{"compound": "low-density amorphous structure of InGaZnO₄ at 5.24 grams per cubic centimetre", "system": "In atom (with a share of the trapped electrons; neighbours O at 2.15, 2.18, 2.31 and 2.35 Å; nearest metal Zn at 2.64 Å; 2.8 Å from the defect) at interstitial H (charge -1; as a hydroxyl; nearest metals Ga at 2.5 Å, In at 2.8 Å, Zn at 3.1 Å, Ga at 3.2 Å and Zn at 5.4 Å)", "method": "HSE06 on r2SCAN geometries", "remark": "such values missed their lab check, which had only other elements; a learned potential made the glass; it may ionize in a larger cell; metals trap two of the electrons, and in HSE06 such forms are almost never as stable as charge +1; includes a lasting rearrangement of the glass", "¹¹⁵In nuclear quadrupole coupling constant (C_Q) [MHz]": 294, "ηQ": 0.77}